transition-state theory on rev-vdW-DF2//r²SCAN+rVV10 run on Si0.75Ge0.25 (001) 2x1, clean, fully strained to Si, in-plane strain −1.0%, reaction Se (adatom) + Si (top layer) → Se (top layer) + Si (adatom) (an adatom's exchange into the top layer), lateral cell area of 2.36 nm² (remark: not checked against measurements; a bare dimer is flat rather than buckled in some state; one random arrangement of the alloy; this method's largest rise lies between other states) finished: log10 of k in 1/s for the activated step at a temperature of 400 °C = 2.8, log10 of k in 1/s for the activated step at a temperature of 600 °C = 5.1, log10 of k in 1/s for the activated step at a temperature of 800 °C = 6.6, log10 of k in 1/s for the activated step at a temperature of 1000 °C = 7.6
transition-state theory on HSE06-D3(BJ)//r²SCAN+rVV10 with a ωB97M-V cluster correction run on diamond(110):H, reaction SiH3(g) + H* → SiH4(g) (abstraction by a radical) at a surface C atom, lateral cell area of 1.07 nm² (remark: r2SCAN+rVV10 missed its lab check on barriers) finished: decadic logarithm of the rate per available site in 1/s, from the gas phase over the barrier, at 1 Torr and 700 °C = 2.2, decadic logarithm of the rate per available site in 1/s, from the gas phase over the barrier, at 1 Torr and 900 °C = 2.7, decadic logarithm of the rate per available site in 1/s, from the gas phase over the barrier, at 1 Torr and 1100 °C = 3.1